At the RPBE on rescaled r2SCAN geometries level, a free-standing 2.23 nm thick (100) film of TaC (Fm-3m) (10 atomic layers) (remark: this method missed its lab check on elements' work functions) shows a work function of 3.53 eV. At the rev-vdW-DF2 level, adsorbed RhCp on the Rh(100) surface (1.82 nm² cell) shows a work function (0.6 per nm²) of 4.83 eV, a mean Bader charge per adsorbate (0.6 per nm²) of -0.16 e, a work function (1.1 per nm²) of 4.45 eV, a mean Bader charge per adsorbate (1.1 per nm²) of 0.19 e, a work function (1.7 per nm²) of 4.10 eV and a mean Bader charge per adsorbate (1.7 per nm²) of -0.08 e.